Simulation summary

Al2 Ba1 S6 Si1 in No. 1 by r²SCAN => highest phonon frequency ω_max 566 cm⁻¹, maximum ωLO(Γ) 566 cm⁻¹, phonon band centre 264 cm⁻¹, Debye temperature from the first moment of the phonon density of states 507 K, maximum phonon gap 64 cm⁻¹, zero-point energy (ZPE) 49.1 meV per atom
P2 Zn1 in No. 33, n-type conduction by HSE06+SOC => peak thermoelectric power factor per relaxation time at 300 K 9.8 ×10¹⁰ W/(m K² s), peak thermoelectric power factor per relaxation time at 600 K 27 ×10¹⁰ W/(m K² s), peak thermoelectric power factor per relaxation time at 900 K 44 ×10¹⁰ W/(m K² s)
monoclinic RbTaO3 by r²SCAN (remark: has imaginary modes) => largest imaginary phonon frequency -15 cm⁻¹, highest phonon frequency ω_max 903 cm⁻¹, maximum ωLO(Γ) 881 cm⁻¹
As2 Co1 O6 in No. 162 by r2SCAN+U => single-axis rms displacement u_rms (Co, 0 K) 0.041 angstrom, single-axis rms displacement u_rms (As, 0 K) 0.032 angstrom, single-axis rms displacement u_rms (O, 0 K) 0.049 angstrom